Simulation summary

ωB97X-D3(BJ) run on gaseous Li(OAc), name: (acetato)lithium finished: lithium–oxygen distance (centre to ligand) = 1.845 Å, bond angle ∠(O–Li–O) = 74 degrees